Simulation summary

formula, system, method, remark, energy per unit length of a shear soliton (FK model) [eV/nm], "γDW (tensile, Frenkel-Kontorova) [eV/nm]", width of a tensile stacking boundary according to the Frenkel-Kontorova model [nm]
a bilayer of ZrSSe (S-Zr-Se from the bottom) on ZrSSe (Se-Zr-S from the bottom) sliding from AcB CaB to AcB AbC stacking, "sites lettered from the bottom, anions in capitals", optB86b-vdW, not checked against measurements; sensitive to the choice of valence shells, 0.605, 0.958, 7.18
bilayer of GaSe-type GaInSe2 (Se-Ga-In-Se from the bottom) on GaSe-type GaInSe2 (Se-In-Ga-Se from the bottom) sliding from AbbA BccB to AbbA CaaC stacking, "stacking sequence read from the bottom up, capital letters denote anions", r2SCAN+rVV10, not checked against measurements, 0.685, 1.131, 6.37
AP-stacked bilayer CdCl2 along the sliding path from AbC AcB to AbC BaC, "stacking sequence read from the bottom up, capital letters denote anions", LDA, not checked against measurements, 0.392, 0.670, 4.93